First-principles data

[rev-vdW-DF2] Rh(CO)* → Rh* + CO* on the Rh(100) surface: rhodium-carbon distance in the activated complex (bond being broken) = 2.56 angstrom, magnitude of the TS imaginary frequency with the slab atoms held fixed = 98 cm⁻¹, q_Bader(ads) at the TS = -0.16 e, zero-point energy contribution to the forward activation barrier = 0.00 eV